Simulation summary

According to r2SCAN on r2SCAN+rVV10 geometries, a surface O atom (bonded to H and 2 Al, and to Ga of the adsorbate; donating an H bond to O; 0.2 Å above the adsorbate-free surface's top heavy atom) beside the adsorbed product of the step O-H* + GaEt3 → O-GaEt2* + C2H6 on hydroxylated α-Al<sub>2</sub>O<sub>3</sub>(0001) surface with 15.3 bridging OH groups per nm² (0.73 nm⁻² coverage) (remark: the product may have lower forms) has a Bader charge of O (ground state) of -1.47 e and a Bader charge of O (with the core hole, counting its charge) of -0.92 e. At the DFT-r2SCAN level, silicon-site magnesium paired with potassium at an interstitial site in quartz (silica) (P3<sub>2</sub>21) (charge state -1) shows a Bader charge of O (one atom 1.7 Å from the defect's centre) of -1.58 e, a Bader charge of O (one atom 1.8 Å from the defect's centre) of -1.58 e, a Bader charge of O (one atom 1.9 Å from the defect's centre) of -1.59 e, a Bader charge of Si (one atom 2.9 Å from the defect's centre) of 3.21 e, a Bader charge of Si (one atom 3.0 Å from the defect's centre) of 3.21 e and a Bader charge of O (one atom 3.0 Å from the defect's centre) of -1.62 e. At the r2SCAN on r2SCAN+rVV10 geometries level, a surface O atom (bonded to 2 Hf, and to Si of the adsorbate; 0.5 Å below the adsorbate-free surface's top heavy atom) beside reacted Si2Cl6 (split into Cl5Si2 (on Hf and O) and Cl (on Hf)) on hydroxylated m-HfO<sub>2</sub>(-111) slab with 2.3 singly coordinated and 2.3 bridge-bonded OH groups per nm² of surface (0.76 nm⁻² coverage) (remark: other products may be lower) shows a Bader charge of O (ground state) of -1.50 e and a Bader charge of O (with the core hole, counting its charge) of -0.89 e.